DFT-PBEsol gives triclinic AuCoF6 (space group P-1, No. 2) a net magnetic moment μ of 0.50 Bohr magnetons per atom.
DFT-HSE06 gives the (100) surface plane of tetragonal Ta8Pd (space group I4/mmm, No. 139) (film 4.8 angstroms in thickness) (remark: doubtful: it includes the strain energy of another functional's geometry) a surface energy γ of 3.20 J/m².
PET-MAD-S 1.6 (machine-learned potential) gives neutral antisite Cu on the Pd sublattice (Cu_Pd) (site 2 of 2) in orthorhombic Pd3Cu3Sn2 (space group Pmm2, No. 25) (32-atom host supercell, chemical potentials taken from the elemental phases) an E_f of 0.62 eV.
DFT-r2SCAN gives tetragonal Zr4PtSi (space group P4/mcc, No. 124) a unit cell dimension a of 6.646 Å, a unit cell dimension c of 5.412 Å, a density of 8.169 g/cm3, an average nearest-neighbor distance of 2.788 Å and a smallest interatomic separation of 2.706 Å.